crystal & space group & system & theory & remark & result \\
\hline
D019 WIr$_{3}$ & - & crystal structure from r2SCAN & DFT (PBEsol) & - & ballistic-limit conductance per cross-sectional area, current crossing the (0001) plane 0.737 ×10¹⁵ S/m²; ballistic-limit conductance per cross-sectional area, current crossing the (10-10) plane 0.652 ×10¹⁵ S/m²; ballistic-limit conductance per cross-sectional area, current crossing the (11-20) plane 0.646 ×10¹⁵ S/m²; ballistic-limit conductance per cross-sectional area, current crossing the (10-11) plane 0.779 ×10¹⁵ S/m² \\
AlB$_{2}$ & P6/mmm & - & TASK & not checked against measurements & ballistic-limit conductance per cross-sectional area, current crossing the (0001) plane 0.967 ×10¹⁵ S/m²; ballistic-limit conductance per cross-sectional area, current crossing the (10-10) plane 0.691 ×10¹⁵ S/m²; ballistic-limit conductance per cross-sectional area, current crossing the (11-20) plane 0.660 ×10¹⁵ S/m²; ballistic-limit conductance per cross-sectional area, current crossing the (10-11) plane 0.768 ×10¹⁵ S/m²; ballistic conductance per area, mean over all planes 0.767 ×10¹⁵ S/m² \\
Ca$_{6}$Ag$_{16}$N & Im-3m & crystal structure from r2SCAN & DFT (PBEsol) & - & ballistic-limit conductance per cross-sectional area, current crossing the (001) plane 0.303 ×10¹⁵ S/m²; ballistic-limit conductance per cross-sectional area, current crossing the (110) plane 0.293 ×10¹⁵ S/m²; ballistic-limit conductance per cross-sectional area, current crossing the (111) plane 0.297 ×10¹⁵ S/m² \\
Au4Al & P213 & r2SCAN structure & r2SCAN + SOC & - & ballistic-limit conductance per cross-sectional area, current crossing the (001) plane 0.323 ×10¹⁵ S/m²; ballistic-limit conductance per cross-sectional area, current crossing the (110) plane 0.331 ×10¹⁵ S/m²; ballistic-limit conductance per cross-sectional area, current crossing the (111) plane 0.335 ×10¹⁵ S/m² \\
Sc3Cu4Si4 & Immm & r2SCAN structure, axes a < b < c & r2SCAN meta-GGA & - & ballistic-limit conductance per cross-sectional area, current crossing the (001) plane 0.184 ×10¹⁵ S/m²; ballistic-limit conductance per cross-sectional area, current crossing the (100) plane 0.307 ×10¹⁵ S/m²; ballistic-limit conductance per cross-sectional area, current crossing the (010) plane 0.264 ×10¹⁵ S/m²; ballistic-limit conductance per cross-sectional area, current crossing the (110) plane 0.315 ×10¹⁵ S/m²; ballistic-limit conductance per cross-sectional area, current crossing the (101) plane 0.299 ×10¹⁵ S/m²; ballistic-limit conductance per cross-sectional area, current crossing the (011) plane 0.262 ×10¹⁵ S/m² \\
AuGa2 & Fm-3m & - & DFT (PBEsol) & not checked against measurements & ballistic-limit conductance per cross-sectional area, current crossing the (001) plane 0.709 ×10¹⁵ S/m²; ballistic-limit conductance per cross-sectional area, current crossing the (110) plane 0.728 ×10¹⁵ S/m²; ballistic-limit conductance per cross-sectional area, current crossing the (111) plane 0.754 ×10¹⁵ S/m²; ballistic conductance per area, mean over all planes 0.732 ×10¹⁵ S/m² \\
shandite-type Rh$_{3}$Pb$_{2}$Se$_{2}$ & - & crystal structure from r2SCAN & r2SCAN meta-GGA & - & ballistic-limit conductance per cross-sectional area, current crossing the (0001) plane 0.253 ×10¹⁵ S/m²; ballistic-limit conductance per cross-sectional area, current crossing the (10-10) plane 0.303 ×10¹⁵ S/m²; ballistic-limit conductance per cross-sectional area, current crossing the (11-20) plane 0.302 ×10¹⁵ S/m²; ballistic-limit conductance per cross-sectional area, current crossing the (10-11) plane 0.303 ×10¹⁵ S/m² \\
cubic Laves phase ScIr$_{2}$ & - & crystal structure from r2SCAN & LAK & the lattice has imaginary phonons at 295 K in one or more functionals & ballistic-limit conductance per cross-sectional area, current crossing the (001) plane 0.388 ×10¹⁵ S/m²; ballistic-limit conductance per cross-sectional area, current crossing the (110) plane 0.367 ×10¹⁵ S/m²; ballistic-limit conductance per cross-sectional area, current crossing the (111) plane 0.368 ×10¹⁵ S/m² \\
Hf$_{3}$Ni$_{2}$Si$_{3}$ & Cmcm & crystal structure from r²SCAN, cell edges a, b, c in order of increasing length & DFT (PBEsol) & - & ballistic-limit conductance per cross-sectional area, current crossing the (111) plane 0.343 ×10¹⁵ S/m² \\
AlB2-type VB$_{2}$ & P6/mmm & - & DFT (PBEsol) & not checked against measurements & ballistic-limit conductance per cross-sectional area, current crossing the (0001) plane 1.17 ×10¹⁵ S/m²; ballistic-limit conductance per cross-sectional area, current crossing the (10-10) plane 1.02 ×10¹⁵ S/m²; ballistic-limit conductance per cross-sectional area, current crossing the (11-20) plane 1.02 ×10¹⁵ S/m²; ballistic-limit conductance per cross-sectional area, current crossing the (10-11) plane 1.06 ×10¹⁵ S/m²; ballistic conductance per area, mean over all planes 1.06 ×10¹⁵ S/m² \\
Ag$_{3}$Sb & Pmmn & structure optimized with r2SCAN, axes chosen so that b > c > a & HSE06 hybrid DFT & - & ballistic-limit conductance per cross-sectional area, current crossing the (001) plane 0.182 ×10¹⁵ S/m²; ballistic-limit conductance per cross-sectional area, current crossing the (100) plane 0.243 ×10¹⁵ S/m²; ballistic-limit conductance per cross-sectional area, current crossing the (010) plane 0.199 ×10¹⁵ S/m²; ballistic-limit conductance per cross-sectional area, current crossing the (110) plane 0.234 ×10¹⁵ S/m²; ballistic-limit conductance per cross-sectional area, current crossing the (101) plane 0.226 ×10¹⁵ S/m²; ballistic-limit conductance per cross-sectional area, current crossing the (011) plane 0.198 ×10¹⁵ S/m² \\
ZrCl & R-3m & crystal structure from r2SCAN & r2SCAN meta-GGA & without dispersion, so weakly bound layers or chains may lie too far apart; the lattice has imaginary phonons at 295 K in one or more functionals & ballistic-limit conductance per cross-sectional area, current crossing the (0001) plane 0.00824 ×10¹⁵ S/m²; ballistic-limit conductance per cross-sectional area, current crossing the (10-10) plane 0.0894 ×10¹⁵ S/m²; ballistic-limit conductance per cross-sectional area, current crossing the (11-20) plane 0.0896 ×10¹⁵ S/m²; ballistic-limit conductance per cross-sectional area, current crossing the (10-11) plane 0.0889 ×10¹⁵ S/m² \\
ZrGeTe & P4/nmm & r2SCAN structure & DFT (PBEsol) & - & ballistic-limit conductance per cross-sectional area, current crossing the (001) plane 0.0815 ×10¹⁵ S/m²; ballistic-limit conductance per cross-sectional area, current crossing the (100) plane 0.299 ×10¹⁵ S/m²; ballistic-limit conductance per cross-sectional area, current crossing the (110) plane 0.277 ×10¹⁵ S/m²; ballistic-limit conductance per cross-sectional area, current crossing the (101) plane 0.283 ×10¹⁵ S/m²; ballistic-limit conductance per cross-sectional area, current crossing the (111) plane 0.269 ×10¹⁵ S/m² \\
CaPb3 & Pm-3m & r2SCAN structure & r2SCAN + SOC & the lattice has imaginary phonons at 295 K in one or more functionals & ballistic-limit conductance per cross-sectional area, current crossing the (001) plane 0.234 ×10¹⁵ S/m²; ballistic-limit conductance per cross-sectional area, current crossing the (110) plane 0.257 ×10¹⁵ S/m²; ballistic-limit conductance per cross-sectional area, current crossing the (111) plane 0.261 ×10¹⁵ S/m² \\
MnP-type ZrTe & Pnma & r2SCAN-relaxed structure, b < c < a & LAK & - & ballistic-limit conductance per cross-sectional area, current crossing the (111) plane 0.189 ×10¹⁵ S/m² \\
LaRhGe2 & Cmcm & r2SCAN structure, axes c < a < b & r2SCAN + SOC & - & ballistic-limit conductance per cross-sectional area, current crossing the (001) plane 0.633 ×10¹⁵ S/m²; ballistic-limit conductance per cross-sectional area, current crossing the (100) plane 0.557 ×10¹⁵ S/m²; ballistic-limit conductance per cross-sectional area, current crossing the (010) plane 0.252 ×10¹⁵ S/m²; ballistic-limit conductance per cross-sectional area, current crossing the (110) plane 0.545 ×10¹⁵ S/m²; ballistic-limit conductance per cross-sectional area, current crossing the (101) plane 0.590 ×10¹⁵ S/m²; ballistic-limit conductance per cross-sectional area, current crossing the (011) plane 0.619 ×10¹⁵ S/m² \\